| Formula | Space group | Case | Theory | Remark | Electron effective mass m* [mₑ] |
|---|---|---|---|---|---|
| monoclinic B₂SbAs | Cm | uniaxial strain ε = +2% along [100] | GLLB-SC | - | 0.28 |
| tetragonal Ca₄Sn₃O₁₀ | I4/mmm | - | AM05 | - | 0.31 |
| Sr6TeS4Se | C2/m | at 0.5 GPa | PBEsol | doubtful | 0.39 |
| Sr2HfSnO6 | Fm-3m | at 10 GPa | r2SCAN | - | 0.37 |